Calculated properties

With HSE06 hybrid DFT, we obtain for La substituting for Zr (site 1 of 2) in HfZr3O8 in P-4m2 (16.7% La) (remark: doubtful) a total magnetic moment per cell of 0.000 Bohr magnetons and a maximum local spin moment of 0.000 Bohr magnetons.

Calculations on a Zn substitutional on Li (Zn_Li) in LiCl in Immm, #71 (+1.5% biaxial strain in the (110) plane, 1/27 doping) with GGA-PBE yield a total magnetic moment per cell of 1 Bohr magnetons and a maximum local spin moment of 0.866 Bohr magnetons.

Calculations on a Cd substitutional on Al (Cd_Al) (site 2 of 4) in ordered AlSe0.75S0.25 in P3m1, #156 (substitution level 1/16) with PBE+D3(BJ) (remark: doubtful: the moment doesn't fit the electron count, so bands are partly filled on this k-mesh) yield a total magnetic moment per cell of 0.555 Bohr magnetons and a maximum local spin moment of 0.024 Bohr magnetons.

Calculations on a Se substitutional on Br (Se_Br) in ordered Cs0.25K0.75Br in Im-3m, #229 (dopant: Se, 12.5%) with GGA-PBEsol yield a total magnetic moment per cell of 1 Bohr magnetons and a maximum local spin moment of 0.466 Bohr magnetons.

With PW91, we obtain for an As substitutional on Se (As_Se) in rock-salt CaSe in Fm-3m, #225 (substitution level 1/16) (remark: doubtful: the moment doesn't fit the electron count, so bands are partly filled on this k-mesh) a total magnetic moment per cell of 0.826 Bohr magnetons and a maximum local spin moment of 0.324 Bohr magnetons.

With RPBE, we obtain for a Si substitutional on B (Si_B) in a sheet of BSb (substitution level 1/16) a total magnetic moment per cell of 1 Bohr magnetons and a maximum local spin moment of 0.302 Bohr magnetons.

With GGA-PBEsol, we obtain for a N substitutional on O (N_O) (site 2 of 2) in Sr2Co2O5 in P4/mmm, #123 (dopant: N, 20%) a total magnetic moment per cell of 4.22 Bohr magnetons and a maximum local spin moment of 1.856 Bohr magnetons.

Calculations on an O substitutional on N (O_N) (next to 2 In and 4 Sc) in YSc2InN4 in P4/mmm, #123 (substitution level 1/16) with GGA-PBEsol (remark: doubtful) yield a total magnetic moment per cell of 0.182 Bohr magnetons and a maximum local spin moment of 0.015 Bohr magnetons.

Calculations on a Bi substitutional on Si (Bi_Si) in willemite-II Si3N4 (substitution level 1/12) with GGA-PBEsol (remark: doubtful: the moment doesn't fit the electron count, so bands are partly filled on this k-mesh) yield a total magnetic moment per cell of 0.808 Bohr magnetons and a maximum local spin moment of 0.110 Bohr magnetons.

With GGA-PBE, we obtain for a S substitutional on I (S_I) in Na3Cl2I in P-3m1, #164 (substitution level 1/4) (remark: doubtful) a total magnetic moment per cell of 0.999 Bohr magnetons.

Calculations on the neutral Ti vacancy (V_Ti) in ordered Sr0.5Ca0.5TiO3 in I-42m, #121 (cell size N_atoms = 40) with r2SCAN meta-GGA yield a total magnetic moment per cell of 3.998 Bohr magnetons and a maximum local spin moment of 0.407 Bohr magnetons.

With GGA-PBE, we obtain for a vanadium substitutional on Mo in double perovskite Sr2ZnMoO6 in I4/m, #87 (substitution level 1/4) (remark: doubtful) a total magnetic moment per cell of 0.241 Bohr magnetons and a maximum local spin moment of 0.046 Bohr magnetons.